compound; space group; system; theory; remark; result
MnRuNiGa; F-43m; -; PBEsol+DMFT; -; "largest lasting moment of a d shell in the paramagnet 3.392 μB; largest instantaneous moment of a d shell 3.591 μB"
Fr2As3 (francium arsenide); Fmmm, #69; -; r²SCAN; -; hole mass (harmonic mean over directions) 0.631 m_e
Ca2ZnGa3Al4 intermetallic; P-4m2, #115; neutral Ga self-interstitial (Ga_i), 30-atom host supercell; r²SCAN; -; density of states within about 0.4 eV of the Fermi level 0.256 states/eV per atom
ordered Hf0.5Zr0.5TaGe; I4mm, #107; Nb atom occupying a Ta lattice site (Nb_Ta), substitution level 1/10; r2SCAN+SOC; doubtful: it includes the strain energy of another functional's geometry; substitution energy -0.2 eV
NaPSe3(010) slab; C2/m, #12; slab thickness = 11.5 Å; GGA-PBEsol; -; ionization potential 4.4 eV
Ca6AuSb2; P-62m; (10-10) surface, 7.1 Å film; r²SCAN; -; "mean distance to the nearest neighbour 3.089 Å; distance between the film's outermost nuclei 5.670 Å; shortest distance between two atoms 3.052 Å"
MgNi2Si2 (magnesium nickel silicide); I4/mmm, #139; (100) face, slab thickness = 9.5 Å; r2SCAN+rVV10; -; density of states within about 0.2 eV of the Fermi level 0.412 states/eV per atom
MgCd5S6 (magnesium cadmium sulfide); P3m1, #156; neutral antisite Cd on the Mg sublattice (Cd_Mg), 48-atom supercell, referenced to the pure elements; HSE; doubtful: it includes the strain energy of another functional's geometry; defect formation energy 1.5 eV
Y8Ge5Te; I-4; neutral Te interstitial, 28-atom cell; GGA-PBEsol; -; density of states within about 0.4 eV of the Fermi level 0.624 states/eV per atom
Hf4ZrCu; P4/mmm; -; GGA-PBEsol; -; density of states within about 0.4 eV of the Fermi level 1.033 states/eV per atom
Pt2AuCu intermetallic; P6_3/mmc, #194; (11-20) face, slab thickness = 4.1 Å; r²SCAN; -; surface energy 1.9 J/m²
cubic PdSe2; -; Lu atom occupying a Pd lattice site (Lu_Pd), substitution level 1/8; r²SCAN; -; "lattice constant a 6.313 Å; mean distance from the doped site to its 6 nearest neighbours 2.810 Å; change in volume per atom 3.684 %"